## Mg5B2 (R-3m, No. 166)
r²SCAN results
net spin moment: 0.00 Bohr magnetons per atom

## SnAlMn4MoNb (P4/mmm, No. 123), double counting: fixed, bands: r2scan, kelvin: 600
r2SCAN+DMFT at 600 K with a fixed double counting results
smaller of the magnetic-ion shares of the valence and conduction band edge states in DMFT, taken as 0 when no gap exists or a wide band sets it: 0.00 %

## Ge2TcO6 (Pbcn, No. 60)
r²SCAN results
volume per atom: 9.7 Å³ per atom

## NbSn2SiS6 (R-3m, No. 166)
r2SCAN+rVV10 results
volumetric mass density: 4.07 g/cc
formation energy with respect to competing phases: 174 meV per atom
atomisation energy per atom: 4.34 eV per atom
electronic DOS g(EF): 0.24 per eV per atom